crystal & case & theory & shortest adsorbate-to-substrate Ni–Si bond distance [Å] & nearest-neighbor distance from adsorbate Ni to surface Ni [Å] & shortest adsorbate-to-substrate N–Si bond distance [Å] & shortest adsorbate-to-substrate N–Ni bond distance [Å] & shortest adsorbate-to-substrate O–Si bond distance [Å] & r_max(Ni–C), adsorbate-internal bonds [Å] \\
\hline
NiCp(NO) adsorbed on Ni/Si-terminated NiSi(111) precovered with 2.6 H per nm² & 1.16 nm² cell & rev-vdW-DF2 & 2.33 & 2.48 & 1.77 & 2.07 & 1.72 & 2.15 \\